Calculated properties

When BaSr2Cu2 (space group P4/mbm) is calculated with r2SCAN (remark: metallic, and in good metals electrons carry most of the heat), the K/μ is 1.77, the compressional wave velocity is 2.92 km s⁻¹, the transverse speed of sound is 1.66 km s⁻¹, the average elastic wave velocity vm is 1.84 km s⁻¹, the Debye temperature (ΘD) is 171 K and the minimum phonon thermal conductivity is 0.34 W/m·K. We ran r2SCAN on Li2ScInO4 (space group P2/m) and found that its E_above_hull is 54 meV/atom, its cohesive energy per atom is 5.16 eV/atom and its ρ is 4.69 g/cm³. When Ca2Pt2AlSn3 (space group Cm) is calculated with r2SCAN, the bulk modulus is 71 GPa. We ran r2SCAN on alpha-CaGe2 and found that its bulk resistivity times mean free path along the axis where the product is largest is 140 ×10⁻¹⁶ Ω m². We ran r2SCAN on Ti5As2S (space group Pbam) and found that its Ti 3d PDOS at EF (states/eV/Ti atom) is 0.64, its As 4s PDOS at EF (states/eV/As atom) is 0.005, its As 4p PDOS at EF (states/eV/As atom) is 0.037 and its S 3p PDOS at EF (states/eV/S atom) is 0.063. When YAu6In (space group C2/m) is calculated with r2SCAN, the Drude plasma energy ħΩ_p is 5.05 eV, the root-mean-square Fermi velocity is 7.67 ×10⁵ m/s, the ρ0 × λ is 15.7 ×10⁻¹⁶ Ω m², the lowest Drude plasma frequency is 4.29 eV, the maximum plasma frequency is 5.49 eV and the figure of merit ρλ along the optimal transport axis is 13.7 ×10⁻¹⁶ Ω m². We ran r2SCAN on ScFe2Pt9 (space group P4/mmm) and found that its maximum sphere-projected spin moment is 3.62 μ_B. When CsAuSe3 (space group C2/c) is calculated with r2SCAN+rVV10, the density-of-states mass of conduction electrons is 0.40 m0, the conduction band effective density of states Nc at 300 K is 6.3e+18 cm^-3, the energy distance from the lowest conduction band to the next is 0.53 eV, the effective mass (holes) is 0.75 m0, the hole DOS effective mass is 1.2 m0 and the NV (300 K) is 3.1e+19 cm^-3. We ran r2SCAN on Ti4AgC3 (space group P6_3/mmc) (remark: metallic, and in good metals electrons carry most of the heat) and found that its K/μ is 1.92, its compressional wave velocity is 7.07 km s⁻¹, its transverse speed of sound is 3.92 km s⁻¹, its average elastic wave velocity vm is 4.36 km s⁻¹, its Debye temperature (ΘD) is 564 K and its minimum phonon thermal conductivity is 1.6 W/m·K. When La3Ga2Si (space group Pnma) is calculated with r2SCAN, the average Bader volume of La is 27.4 Å^3, the average Bader volume of Ga is 30.3 Å^3 and the average Bader volume of Si is 24.9 Å^3. We ran r2SCAN on Ca2ScZrAs4 (space group P2/m) and found that its average Bader charge of Ca is 1.42 e, its average Bader charge of Sc is 1.68 e, its average Bader charge of Zr is 1.84 e and its average Bader charge of As is -1.59 e. When K4BiF (space group Cmcm) is calculated with r2SCAN+rVV10, the average Bader charge of K is 0.74 e, the average Bader charge of Bi is -2.06 e and the average Bader charge of F is -0.89 e. When C10H10N2NaO4ReS2 (space group P-1) is calculated with r2SCAN+rVV10, the E_above_hull is 172 meV/atom, the cohesive energy per atom is 5.00 eV/atom, the ρ is 2.58 g/cm³ and the spin-orbit-corrected formation energy per atom is -0.442 eV/atom. When Sr3Cu2Sn4 (space group C2/m) is calculated with r2SCAN, the E_form is -0.54 eV/atom. When BaSc3(BO3)4 (space group R32) is calculated with r2SCAN, the Ba 5p orbital occupancy per atom is 5.9, the centroid of the occupied Ba 5p PDOS (EF = 0) is -9.94 eV, the Sc 3d orbital occupancy per atom is 1.1, the centroid of the occupied Sc 3d PDOS (EF = 0) is -3.11 eV, the B 2p orbital occupancy per atom is 1.0 and the centroid of the occupied B 2p PDOS (EF = 0) is -4.26 eV. We ran r2SCAN on LaMgAg4Al2 (space group R-3m) and found that its lanthanum electric field gradient (Vzz) is -1.40 ×10²¹ V/m², its η of the EFG at La is 0.00, its size of the La NMR quadrupolar coupling CQ is 6.98 MHz, its highest La NQR frequency is 1.50 MHz, its magnesium electric field gradient (Vzz) is 0.26 ×10²¹ V/m² and its η of the EFG at Mg is 0.00.